With HSE06@PBE, we obtain for potassium tetrafluoroaluminate (space group Cmmm) a theoretical E<sub>g</sub> (direct) of 8.972 eV.
Calculations on MgZnSe2 (space group P63mc) (+2.4% biaxial strain in the (0001) plane) with HSE06@PBE yield a theoretical E<sub>g</sub> (direct) of 2.191 eV.
Calculations on Ca<sub>3</sub>SiS (space group Imma) with HSE yield a theoretical E<sub>g</sub> (direct) of 1.092 eV.
With PBE0, we obtain for SnSiO4 (space group F-43m) (on the lattice of TiSiO4) a theoretical E<sub>g</sub> (direct) of 6.416 eV.
Calculations on NaSb<sub>2</sub>NbO<sub>6</sub> (space group P4mm) with r²SCAN+rVV10 yield a theoretical E<sub>g</sub> (direct) of 1.447 eV.
In experiments on GaSb (F-43m), the band gap is 0.7 eV (sphalerite). With MS2, we obtain for zinc-blende gallium antimonide (space group F-43m) a theoretical E<sub>g</sub> (direct) of 0.372 eV.
Calculations on MgSn<sub>7</sub>O<sub>8</sub> (space group I4mm) (shear strain of +1.8% between the [100] and [001] directions) with PBE+D3(BJ) (remark: doubtful: the gap is so narrow that the bands may be crossed or inverted) yield a theoretical E<sub>g</sub> (direct) of 1.181 eV.
With LAK, we obtain for GaAl3P2Sb2 (space group R3m) a theoretical E<sub>g</sub> (direct) of 0.213 eV.